First-principles data

* BaCaHf2O6 in P4/mmm: r²SCAN me* 0.49 m_0
* Cs₃TaO₄ in No. 121: r²SCAN me* 0.48 m_0
* Nb2Sn3S10 in C2/m: HSE06+D3(BJ) me* 0.61 m_0
* TiCl2 in Fmm2: HSE06+D3 (remark: doubtful) me* 1.00 m_0